Computed values

crystal	symmetry	functional	result
LaMoSbO6	P-421m	r²SCAN	net moment 0.00 μB/atom
Ba2(PO4)I	I4/mcm	HSE	calculated band gap 4.56 eV